{"formula": "MgMn2B6", "sg": "Immm", "xc": "DFT (r2SCAN)", "d(log moment)/d(log volume)": 2.14, "B [GPa]": 175}
{"formula": "Zr3ZnAl3Ge2", "sg": "P-62m", "xc": "DFT (r2SCAN)", "C_abs/V of a small sphere in water (400–700 nm) [μm²/μm³]": 9.1, "C_abs/V of a small sphere in water (700–1350 nm) [μm²/μm³]": 3.9}